crystal	symmetry	system	method	result
Ru2FeNb3Ti6	Cmmm	-3% uniaxial strain along [100]	PBEsol	density of states N(E) averaged over approximately EF ± 0.4 eV 0.849 states/eV per atom; energy relative to the unstrained structure 5.083 meV/atom; uniaxial tensile stress (negative in compression) -3.381 GPa
Ge3Si5C8	P3m1	-	LDA	density of states N(E) averaged over approximately EF ± 0.4 eV 0.214 states/eV per atom